(011) TiZrSi₂ surface (space group No. 31), slab: large
functional: RPBE
hydrogen adsorption energy calculated with the RPBE functional: -1.186 eV

(110) TaHfGe surface (space group No. 139), slab: large
functional: RPBE
hydrogen adsorption energy calculated with the RPBE functional: -0.91 eV
nitrogen adsorption energy calculated with the RPBE functional: -2.32 eV
hydrogen adsorption energy minus nitrogen adsorption energy calculated with the RPBE functional: 1.406 eV

ZrFe2P2 (space group I4/mmm), (001) surface
functional: RPBE
hydrogen adsorption energy calculated with the RPBE functional: -0.34 eV
nitrogen adsorption energy calculated with the RPBE functional: -0.78 eV
hydrogen adsorption energy minus nitrogen adsorption energy calculated with the RPBE functional: 0.442 eV

CuInTe2 (space group I-42d), (110) surface, slab: large
functional: RPBE
hydrogen adsorption energy calculated with the RPBE functional: 0.66 eV
sulfur adsorption energy calculated with the RPBE functional: 0.48 eV
hydrogen adsorption energy minus sulfur adsorption energy calculated with the RPBE functional: 0.18 eV